With HSE06 (partly with r2SCAN force constants) + T-matrix and Boltzmann transport, we obtain for a Zr dopant on a Si site in 4H-SiC (P6₃mc) (4H polytype, quasi-cubic (k) Si site, neutral, 1e20 defects/cm³) (remark: the same calculation in r2SCAN missed its lab check; from a small supercell, whose images affect the defect strongly) an average rate of phonon scattering by defects at 2 THz of 1.1 ns⁻¹, an average rate of phonon scattering by defects at 3 THz of 13 ns⁻¹, an average rate of phonon scattering by defects at 4 THz of 320 ns⁻¹, an average rate of phonon scattering by defects at 6 THz of 130 ns⁻¹, an average rate of phonon scattering by defects at 8 THz of 87 ns⁻¹ and an average rate of phonon scattering by defects at 12 THz of 71 ns⁻¹. With HSE06 (partly with r2SCAN force constants) + T-matrix and Boltzmann transport, we obtain for F on O's site in α-Ga2O3 (R-3c) (charge +1, no free-carrier scattering, 1e20 defects/cm³) (remark: the same calculation in r2SCAN missed its lab check on dopants that give free carriers; the defect's scattering is probably a little low) an average rate of phonon scattering by defects at 1.5 THz of 0.37 ns⁻¹, an average rate of phonon scattering by defects at 2 THz of 1.3 ns⁻¹, an average rate of phonon scattering by defects at 3 THz of 7.2 ns⁻¹, an average rate of phonon scattering by defects at 4 THz of 23 ns⁻¹, an average rate of phonon scattering by defects at 6 THz of 27 ns⁻¹ and an average rate of phonon scattering by defects at 8 THz of 50 ns⁻¹.